Computed values

orthorhombic intermetallic TbMo$_{2}$Fe$_{10}$ [Immm] by PBE -> volume per atom 13 Å^3/atom